DFT-PBEsol gives W at the coherent interface of Rh(111) with Ru(0001) (one solute atom per 0.75 nm², matched at 1:1 surface cells, rotated by 0°, Ru strained by -0.6% and -0.6%) (remark: not checked against measurements; an idealized interface, with no sites tried inside the Ru) an E_seg at the most favorable segregation site, relative to a substitutional site in bulk Rh (negative if bound) of 0.16 eV.
LAK on r2SCAN geometries predicts that an O atom (bonded to 2 Ga and 1 Zn at 1.79 to 2.01 Å) in a-GaZnO (Ga:Zn = 1:1) (quenched sample no. 5, free of defects) (remark: such values missed their lab check; a learned potential made the glass) has a C_Q (e²qQ/h) of ¹⁷O of 4.24 MHz.
PBE0-D3(BJ) on r2SCAN+rVV10 geometries gives one N2 molecule in amorphous LaAlO3 (at one cell's lowest site, centred 2.5 Å from the nearest atom of the undisturbed glass, closest contact N to O 2.54 Å) (remark: not checked against measurements; a learned potential made the glass) a solution energy (relative to the free gas, negative if bound) of 0.63 eV.
HSE06 (relaxed in HSE06) gives interstitial O in amorphous In-Ga-Zn oxide (In:Ga:Zn = 5:1:6) (mean over sites) (remark: a learned potential made the glass; not checked against measurements; it may sooner change its charge at most sites; a lower hop is often missed) a lowest single-hop barrier (charge 0, the O-O bond passes to another pair of O) of 1.47 eV.
DD-r2SCAN gives Be on Si's site next to Mg on Si's site in 4H-SiC [P63mc] (on the quasi-cubic site of Si and the quasi-cubic site of Si, net spin 0 μB at charge -2 and 1 μB at charge -3, in a metastable form at charge -3) (remark: the spin is unsure; the pair isn't bound at some charges; such barriers missed their lab check, and real ones can be far lower) a classical barrier for electron capture at charge state -2 (configuration-coordinate diagram) of 1.76 eV, a nonradiative electron capture barrier in the Marcus approximation, charge state -2 before capture of 1.15 eV and a nonradiative hole capture barrier in the Marcus approximation, charge state -3 before capture of 0.85 eV.
rev-vdW-DF2//r2SCAN+rVV10 predicts that the ligand transfer O* + SF4 → O-SF3* + F*, which hands F to a top Ni atom (originally bonded to 5 O) on clean NiO(100) surface (1.38 nm^2 surface supercell) (remark: not checked against measurements; a lower path may exist) has an activation energy from the adsorbed state of 0.40 eV, a relative energy of the transition state, with the separated reactants as zero of -0.40 eV, an activation energy of the reverse reaction of 0.37 eV and an effective activation energy Ea,eff (largest uphill climb from any state to a later one) of 0.40 eV.
DFT (r2SCAN) gives interstitial Zn in amorphous Ni55W45 (relaxed from the largest voids, site-averaged) (remark: not checked against measurements; a learned potential made the glass; other atoms move most in some hops) a solution energy at the transition state of the lowest-barrier hop (bulk Zn reference) of 1.95 eV.
DFT (r2SCAN) gives an In atom (with a share of the trapped electrons; neighbours O at 2.12, 2.15 and 2.20 Å; nearest metal Zn at 2.73 Å; 4.56 Å from the defect) at interstitial H (charge -1; as a hydroxyl; nearest metals Zn at 2.4 Å, Zn at 2.6 Å, Zn at 2.7 Å, Zn at 2.9 Å and Zn at 3.0 Å) in amorphous In-Zn oxide (In:Zn = 1:5) (remark: not checked against measurements; a learned potential made the glass; it may ionize in a larger cell; metals trap two of the electrons, and in HSE06 such forms are almost never as stable as charge +1; without the cell's charged background, about 0.2 eV higher per unit of positive charge; with the core hole its sign may differ) an initial-state In 1s core-level binding energy shift relative to the In average in the defect-free film of -0.17 eV and a change in the atom's initial-state In 1s binding energy on introducing the defect of -0.03 eV.
r2SCAN+rVV10 predicts that the band of the bend of SiH bonded to three Ir (the higher in wavenumber of 2 such; one mode per cell) at the reacting site after the step SiH2Cl* → SiH2* + Cl* (earlier: SiH2Cl2 dissociates at its bond to Cl) on Ir(111) with no preadsorbed species (supercell cross-section 1.0 nm²) (remark: such values missed their lab check in r2SCAN+rVV10; one H had left the Si atom beforehand, which the equation doesn't show; the product may have lower forms) has a harmonic frequency ω of 600 cm^-1.
r2SCAN+rVV10 gives HfCp(NMe2)3 adsorbed on hydroxylated monoclinic HfO2(001), with 7.6 bridging OH per nm² (coverage 0.95 per nm², intact) (remark: not checked against measurements; partly dissociated, with a bond stretched by over 18%; at best metastable, as a reacted form is lower in r2SCAN+rVV10) an adsorption energy, defined as E(adsorbate/surface) − E(surface) − E(free adsorbate) of -1.40 eV.
optB86b-vdW predicts that a stack of 6 MoS2 monolayers in AbA BcB CaC BcB CaC BcB order (stacking listed bottom to top, anions in uppercase) (remark: not checked against measurements; this method probably binds layers somewhat too strongly) has an interlayer binding energy per van der Waals gap of 25.23 meV/Å^2.
rev-vdW-DF2 predicts that the band of the bend of OH bonded to Si (the highest in wavenumber of 3 such; one mode per cell) at the reacting site after the step O-H* + Si(nPr)(OMe)3 → O-Si(OMe)3* + C3H8 on (101) surface of α-cristobalite SiO2 with 4.9 Q³ silanols/nm² (supercell cross-section 1.6 nm²) (remark: such values missed their lab check in r2SCAN+rVV10; the product may have lower forms) has a harmonic frequency ω of 1038 cm^-1.
r2SCAN on HSE06 geometries predicts that a complex of silicon substituting for aluminum and beryllium substituting for aluminum (Si_{Al}–Be_{Al}) in wurtzite AlN (charge +1, spin 1/2, about Cs symmetry, nucleus: Al with 4 N at 1.87 to 1.90 Å, 1.89 Å from the atom with the most spin, mean of 2 alike) (remark: the isotropic part lacks core polarization) has an isotropic component of the aluminum-27 hyperfine interaction of -27.2 MHz and a ²⁷Al anisotropic hyperfine constant b (A∥ = a + 2b) of 0.74 MHz.
DFT (r2SCAN) predicts that a freestanding 1.08-nm-thick (0001)-oriented thin film of Os [P63/mmc, hexagonal] (5 atomic layers thick, top surface covered by an ordered oxygen overlayer at 7.7 atoms nm⁻²) (remark: this method missed its lab check on elements' work functions) has a work function Φ averaged over both faces of 5.50 eV.
DD-r2SCAN predicts that Sb on Sn's site in rutile SnO2 [P42/mnm] (in its lowest form at each charge) (remark: not checked against measurements) has a lowest principal value of the force dipole tensor at defect charge q = +1, Fermi level at the top of the valence band (positive when it dilates the crystal) of -6.6 eV, a middle principal elastic dipole moment at charge +1, Fermi level at VBM (sign convention: positive expands the crystal) of -4.3 eV and a most positive principal value of the elastic dipole tensor for charge state +1, Fermi level pinned at the VBM (positive for an expansive defect) of -1.6 eV.
B2GP-PLYP-D3(BJ)//ωB97X-D3(BJ) gives the gas-phase ion-pair formation e⁻ + Te(NH2)(OtBu) → Te(OtBu)⁺ + NH2⁻ + e⁻ (remark: not checked against measurements) a thermochemical threshold Eth(0 K) of 9.54 eV.